Computed values

With rev-vdW-DF2, we obtain for one rhodium atom replacing aluminum in the outermost plane of the aluminum-terminated (110) face of gamma-TiAl (Miller indices refer to the four-atom cell) a height of Rh above the clean surface's top atoms of -0.26 Å, a displacement of Rh from the lattice site of 0.26 Å, a distance from Rh to the nearest Al of 2.49 Å, a distance from Rh to the nearest Ti of 2.65 Å, a Bader charge of Rh of -1.73 e and a largest displacement of a host atom of 0.09 Å.
With PBEsol ΔSCF on r²SCAN+rVV10 geometries, we obtain for a surface O atom (bonded to Hf, and to Hf of the adsorbate; accepting an H bond from O; level with the adsorbate-free surface's top heavy atom) beside the adsorbed product of the step O-Hf(NEtMe)3* + O → O-Hf(NEtMe)2(NMeCHMe)* + OH (earlier: Hf(NEtMe)4 binds at O-H and loses NEtMe as HNEtMe) on hydroxylated monoclinic HfO2(-111), with 2.3 terminal OH and 2.3 bridging OH per nm² (coverage 0.76 per nm²) (remark: its lab check passed, but had no case like this; the product may have lower forms) a core-level O 1s binding energy (from the vacuum level of the adsorbate-free surface, calibrated to one measured line) of 535.11 eV and a core-level O 1s binding-energy shift (relative to the substrate's own line) of -0.24 eV.
With DD-PBE0, we obtain for an O vacancy in amorphous In-Ga-Zn oxide (In:Ga:Zn = 1:1:4) (156-atom sample no. 4) (remark: a learned potential made the glass; not checked against measurements; corrected for the glass's own relaxation) a long-range migration barrier from the deepest site (charge +2) of 1.47 eV.
With transition-state theory on r²SCAN+rVV10, we obtain for the reaction Si-O + NH3 → Si-NH2 + H-O of one molecule with one Si-O bond in glassy TiSi$_{2}$O$_{6}$ (at a 1.6 Å scissile bond chosen as representative, where the attacked silicon has 4 O ligands and the leaving oxygen binds 1 Si and 2 Ti at 100° and 151° to the bond) (remark: not checked against measurements; a learned potential made the glass; other bonds change too; the search is unsure in glasses with a metal; includes the molecule's move from another atom, where it may react more easily; the attacked bond doesn't fully break; no tunnelling or back reaction) a log10 of the rate constant in s⁻¹ (once the molecule is beside the bond, 400 °C) of -1.9 and a log10 of the rate constant in s⁻¹ (once the molecule is beside the bond, 900 °C) of 4.5.
Calculations on the complex formed by a substitutional Hf impurity at the Ga site and a substitutional Zn impurity at the Ga site ($\mathrm{Hf_{Ga}}$–$\mathrm{Zn_{Ga}}$) in monoclinic Ga$_{2}$O$_{3}$ (charge +1, spin 1/2, on the Ga site with 4 O at a mean 1.84 Å and the Ga site with 6 O at a mean 2.00 Å, about C1 symmetry, nucleus: Ga with 4 O at 1.83 to 1.88 Å, 3.26 Å from the atom with the most spin) with DD-PBE0 on HSE06 geometries (remark: the isotropic part lacks core polarization) yield an isotropic ⁶⁹Ga hyperfine coupling a of -29.6 MHz and an axial ⁶⁹Ga hyperfine coupling b (A∥ = a + 2b) of 0.48 MHz.
With r²SCAN on r²SCAN+rVV10 geometries, we obtain for one HF molecule in normal-density SiO$_{2}$ continuous random network generated by bond switching (at the minimum-energy site of one simulation cell, centre 2.7 Å from the closest atom of the guest-free glass, closest contact H···O = 1.76 Å) (remark: not checked against measurements; the glass is a bond-switching model) a solution energy (from the free gas, negative if bound) of -0.39 eV.
With r²SCAN with a full core hole, we obtain for an O atom (neighbours Ga at 1.89 Å (which has 4 O), Ga at 1.89 Å (4 O), Ga at 1.98 Å (5 O)) in amorphous indium gallium oxide with an atomic In:Ga ratio of 1:1 (sample 7, generated by quenching, no defect introduced, smeared by 1 eV, energy axis anchored to the peak position measured for ZnO) (remark: such values missed their lab check; a learned potential made the glass) an onset of the O K-edge absorption (where the cross-section reaches 0.25 Mb) of 532.55 eV, a centroid of the O K-edge absorption (over 528 to 548 eV) of 538.51 eV, a peak energy of the O K-edge absorption (1st of 2 peaks) of 535.3 eV and a peak energy of the O K-edge absorption (2nd of 2 peaks) of 540.0 eV.
With transition-state theory with Eckart tunneling on ωB97M-V//ωB97X-D3(BJ), we obtain for YCl$_{3}$ + SiF$_{2}$ → Y(SiClF$_{2}$)Cl$_{2}$ (insertion, gas phase) (remark: this method missed its lab check on rates; overstated, as the saddle lies below the reactants; may be far slower at low pressure) a log10 of the reaction probability per collision (100 °C, high-pressure limit) of -3.2, a log10 of the reaction probability per collision (200 °C, high-pressure limit) of -3.6, a log10 of the reaction probability per collision (300 °C, high-pressure limit) of -3.9 and a log10 of the reaction probability per collision (400 °C, high-pressure limit) of -4.0.
Calculations on a Zn atom (bonded to 4 O; 3.93 Å from the defect) at interstitial H (charge -1; as a hydroxyl; nearest metals Zn at 2.4 Å, Zn at 2.5 Å, Zn at 2.5 Å, Zn at 2.6 Å and Ga at 2.8 Å) in amorphous gallium zinc oxide with an atomic Ga:Zn ratio of 1:5 with LAK on r²SCAN geometries (remark: such values missed their lab check; a learned potential made the glass; metals trap two of the electrons, and in HSE06 such forms are almost never as stable as charge +1; includes a lasting rearrangement of the glass) yield a quadrupole coupling C_Q of ⁶⁷Zn of -13.8 MHz.
Calculations on the gas-phase reaction Mn(Me-amd)2 → Mn(Me-amd) + Me-amd (Me-amd: N,N'-dimethylacetamidinato) with a collision-limit estimate on PBE0-D3(BJ) (remark: not checked against measurements) yield a log10 of an upper bound on the high-pressure rate constant in s⁻¹ (200 °C) of -20.0, a log10 of an upper bound on the high-pressure rate constant in s⁻¹ (300 °C) of -13.0 and a log10 of an upper bound on the high-pressure rate constant in s⁻¹ (400 °C) of -8.0.
With DFT-HSE06, we obtain for a Si vacancy with added 3 H near the interface of HfO2/SiO2 on Si(001) (depth 3.0 Å in the Si, upper (001) face against SiO$_{2}$, interface 1) (remark: one site in one model; a nearby site is lower; a lower state of another sort isn't counted; not checked against measurements) a binding energy (positive if bound) relative to 3 free H atoms (charge +1 before and after) of 9.40 eV, a binding energy (positive if bound) relative to 3 free H atoms (charge 0 before and after) of 9.28 eV, a binding energy (positive if bound) relative to 3 free H atoms (charge -1 before and after) of 8.97 eV, a binding energy (positive if bound) relative to 3 free H atoms (Fermi level at the VBM of Si) of 9.40 eV and a binding energy (positive if bound) relative to 3 free H atoms (Fermi level at mid-gap of Si) of 9.28 eV.
With r²SCAN ΔSCF on HSE06 geometries, we obtain for an added Al atom (bonded to 4 N at 1.77 to 2.05 Å; 1.4 Å into the amorphous Si3N4 from the interface) at a Si dangling bond (backed by three N) with Al in place of the Si (charge +2; 1.4 Å into the amorphous Si3N4 from the interface) in a stack of SiO2 on Si3N4 (remark: atoms' shifts narrowly missed their lab check; one small model of the interface; atoms move off their sites) a core-level Al 2p binding energy (from the valence band maximum of amorphous Si3N4, calibrated to one measured line) of 75.60 eV.
With DFT-r2SCAN, we obtain for extra Ga atom at an interstitial site near the amorphous HfO$_{2}$/amorphous InGaZn$_{4}$O$_{7}$ interface (5.0 Å into the amorphous HfO2 from interface 1, bonded to 6 O at charge +3) (remark: one site in one model; shallow levels aren't counted) a stable charge across the gap of amorphous InGaZn4O7 of 3 e.
Calculations on the complex formed by a substitutional Si impurity at the Al site and a substitutional Ti impurity at the Al site ($\mathrm{Si_{Al}}$–$\mathrm{Ti_{Al}}$) in AlN (charge +1, spin 1/2, about C1 symmetry, nucleus: Si with 4 N at 1.75 to 1.78 Å, part of the defect, 3.19 Å from the atom with the most spin) with DD-PBE0 on HSE06 geometries yield a net spin on the atom (in its Voronoi cell) of 0.007 electrons.
With DD-RSH-CAM, we obtain for Fe in an interstitial position ($\mathrm{Fe_{i}}$) in rutile MgF$_{2}$ [P4$_{2}$/mnm] (remark: a lower state may be missing; this method missed its lab check) a highest stable charge of 3 e.
With RPBE ΔSCF on r²SCAN+rVV10 geometries, we obtain for a W atom (bonded to 4 N, and to Ru of the surface) of intact adsorbed W(NtBu)2(NMe2)2 on clean Ru(0001) (areal coverage of 0.63 per square nanometer) (remark: not checked against measurements; partly dissociated, with a bond stretched by over 18%; at best metastable, as a reacted form is lower; less sure for a transition metal in a compound) a core-level W 4f7/2 binding-energy shift (relative to W bonded to 4 N in gaseous W(NtBu)2(NMe2)2, after adding the adsorbate-free surface's work function) of -0.79 eV.